Calculated properties

Crystal, Space group, Case, Method, Remark, Q at fixed vacancy concentration [eV]
scandium trialuminide, "Pm-3m, cubic", "tungsten diffusion by exchange with a vacancy, on the Al sublattice, in a pair with one Al vacancy", RPBE on r2SCAN geometries, the same calculation in r2SCAN missed its lab check, 2.03
nickel monoaluminide, "Pm-3m, cubic", "tantalum diffusion by exchange with a vacancy, on the Ni sublattice, in a pair with one Ni vacancy", PBEsol on r2SCAN geometries, the same calculation in r2SCAN missed its lab check; an upper bound, 2.49
zirconium(III) nitride, "Fm-3m, cubic", "manganese diffusion by exchange with a vacancy, on the N sublattice, in a pair with one N vacancy", RPBE on r2SCAN geometries, the same calculation in r2SCAN missed its lab check, 2.17